monoclinic HfO2 in #14, N_O-C_O pair, charge 0, spin 1/2, on the O site with 4 Hf at a mean 2.20 Å and the O site with 3 Hf at a mean 2.08 Å, about C1 symmetry, nucleus: Hf with 5 O at 2.02 to 2.40 Å, 1 N at 2.09 Å and 1 C at 2.17 Å, 2.17 Å from the atom with the most spin by DD-PBE0 on HSE06 geometries (remark: this charge is never the stable one; the isotropic part lacks core polarization) -> isotropic ¹⁷⁷Hf hyperfine coupling a -11.2 MHz, axial ¹⁷⁷Hf hyperfine coupling b (A∥ = a + 2b) 0.36 MHz